With DFT (PBEsol), we obtain for the neutral Zr self-interstitial in ordered Hf₀.₅Zr₀.₅O₂ [P-4m2] ((001)-oriented, in-plane biaxial strain of -1%, supercell size 24 atoms) a greatest distance moved by any host atom of 0.196 Å.
With r2SCAN meta-GGA, we obtain for a neutral Zr interstitial in Hf3ZrO8 [P-4m2] (48-atom cell) a greatest distance moved by any host atom of 0.207 Å.
With DFT (PBEsol), we obtain for the neutral As self-interstitial in TaSiAs [P4/nmm] (calculated in a cell of 24 atoms) a greatest distance moved by any host atom of 2.112 Å.
Calculations on the neutral O self-interstitial in high-temperature tetragonal NbPO₅ (calculated in a cell of 28 atoms) with DFT (PBEsol) yield a greatest distance moved by any host atom of 0.515 Å.
With DFT (PBE), we obtain for a neutral Ga interstitial in Ga2AlSb3 [P3m1] (24-atom cell) a greatest distance moved by any host atom of 0.163 Å.
With PBE+D3(BJ), we obtain for a neutral H interstitial in 1T-HfSe₂ (calculated in a cell of 27 atoms) a greatest distance moved by any host atom of 0.184 Å.
With DFT (PBEsol), we obtain for the neutral O self-interstitial in Ag₂O [P4₂/nnm] ((001)-oriented, in-plane biaxial strain of +1.5%, supercell size 24 atoms) a greatest distance moved by any host atom of 0.468 Å.
With DFT (PBE), we obtain for a neutral H interstitial in ordered Si₀.₅Ge₀.₅ [Pm] (calculated in a cell of 32 atoms) a greatest distance moved by any host atom of 0.467 Å.
Calculations on the neutral In self-interstitial in In₃Cu₅O₄ [P2] (calculated in a cell of 24 atoms) with DFT (PBE) yield a greatest distance moved by any host atom of 1.289 Å.
Calculations on a neutral N interstitial in HfCo₂ [Fd-3m] (calculated in a cell of 24 atoms) with DFT (PBEsol) yield a greatest distance moved by any host atom of 0.455 Å.
With r2SCAN meta-GGA, we obtain for the neutral Al self-interstitial in In₂AlAs₃ [I-4m2] (calculated in a cell of 30 atoms) a greatest distance moved by any host atom of 0.228 Å.
Calculations on a neutral B interstitial in MgPt₂In₃ [R3m] (calculated in a cell of 24 atoms) with DFT (PBE) yield a greatest distance moved by any host atom of 0.639 Å.
Calculations on a neutral Al interstitial in In4AlPAs4 [Cm] (30-atom cell) with DFT (PBE) yield a greatest distance moved by any host atom of 0.135 Å.
Calculations on the neutral Ta self-interstitial in TaAl [P4/mmm] (calculated in a cell of 32 atoms) with DFT (PBE) yield a greatest distance moved by any host atom of 2.162 Å.
Calculations on a neutral Cu interstitial in cubic In₂Ge₂O₇ (calculated in a cell of 44 atoms) with r2SCAN meta-GGA yield a greatest distance moved by any host atom of 0.323 Å.
Calculations on the neutral Si self-interstitial in ordered Si₁.₅Ge₀.₅C [P3m1] (calculated in a cell of 24 atoms) with DFT (PBEsol) yield a greatest distance moved by any host atom of 2.288 Å.